[LDA] trigonal Sc2Y2La2O9 (P3m1, #156), lattice fixed to that of La2Y2Lu2O9: effective mass of electrons = 1.53 m0
[mBJ] monoclinic AlSc2Cu3O6 (C2/m, #12) (remark: doubtful): effective mass of electrons = 1.38 m0
[PBE] tetragonal lutetium orthotantalate (I-4m2, #119) (remark: doubtful): effective mass of electrons = 0.51 m0
[PBEsol] rhombohedral SnZnCdGeO6 (R3, #146), [0001], [1-100] shear strain component = +1.8%: effective mass of electrons = 0.19 m0
[PBEsol] orthorhombic ZnCdGeO4 (Imma, #74): effective mass of electrons = 0.19 m0
[PBE+D4] cubic LiCs2SbI6 (Fm-3m, #225), +0.75% isotropic strain within the (001) plane: effective mass of electrons = 0.33 m0
[r2SCAN] orthorhombic CSiO4 (Imm2, #44): effective mass of electrons = 0.66 m0
[PBE] rhombohedral NbTaCu2O6 (R32, #155): effective mass of electrons = 0.57 m0
[PBE] cubic TiHfSrPbO6 (F-43m, #216): effective mass of electrons = 0.75 m0
[PBE] rhombohedral Ge2SnTiO6 (R3m, #160): effective mass of electrons = 1.35 m0
[rSCAN] monoclinic ZnMgGe2O6 (Cm, #8): effective mass of electrons = 0.27 m0
[r²SCAN+rVV10] orthorhombic NbBiSr2O6 (Amm2, #38): effective mass of electrons = 0.83 m0
[rVV10] orthorhombic Mo3WSe4Te4 (Imm2, #44), (010)-plane biaxial strain: +2.25%, cell clamped out of plane: effective mass of electrons = 0.67 m0
[PBEsol] cubic TlNa3F6 (Fm-3m, #225): effective mass of electrons = 0.62 m0
[WC] orthorhombic ZnMg3O4 (Cmmm, #65): effective mass of electrons = 0.29 m0
[PBE] WS2 (P63/mmc): effective mass of electrons = 0.50 m0
[PBEsol] tetragonal NbCs3O8 (I-42m, #121): effective mass of electrons = 1.73 m0
[PBEsol] rhombohedral SnAl2MgO6 (R32, #155): effective mass of electrons = 0.31 m0
[r2SCAN] rhombohedral tin monocarbide (R3m, #160), +0.75% isotropic strain within the (0001) plane: effective mass of electrons = 0.07 m0
[PBE] trigonal Sc3YLa2O9 (P-3m1, #164): effective mass of electrons = 0.72 m0
[PBEsol] CuAu-ordered Ga2AsP: effective mass of electrons = 0.07 m0
[revPBE] tetragonal HfSr2SiO6 (P4/mmm, #123), at a pressure of 5 GPa (remark: doubtful): effective mass of electrons = 0.48 m0
[PBEsol+D3] hexagonal sodium lithium sulfate (P63, #173): effective mass of electrons = 0.59 m0
[PBEsol] tetragonal scandium oxysulphide (I4/mmm, #139): effective mass of electrons = 4.67 m0
[PBE] rhombohedral Cu3NaOS (R3m, #160): effective mass of electrons = 2.58 m0
[GFN1-xTB (tight binding)] 33R-SiC (R3m), +1% uniaxial strain along [1-100]: effective mass of electrons = 0.58 m0; vs experiment: unstrained SiC (α, P63mc): electron mass = 0.6 m_e (averaged effective mass)
[PBE] trigonal Al5InSb6 (P31m, #157), +2.4% isotropic strain within the (10-10) plane: effective mass of electrons = 0.05 m0
[revPBE] monoclinic Si3GeO8 (P2, #3): effective mass of electrons = 0.42 m0
[rSCAN] monoclinic Ge4SSe3 (Pm, #6), (001)-plane biaxial strain: +3.6%, cell clamped out of plane: effective mass of electrons = 0.28 m0
[PBEsol] tetragonal RbCsF2 (P4/mmm, #123): effective mass of electrons = 0.44 m0
[PBE] CuCo4AlSe8 (F-43m) (remark: doubtful: the gap is so narrow that the bands may be inverted): effective mass of electrons = 0.40 m0
[r2SCAN] GeSn2N4 (P21/m), -1.5% uniaxial strain along [001]: effective mass of electrons = 0.15 m0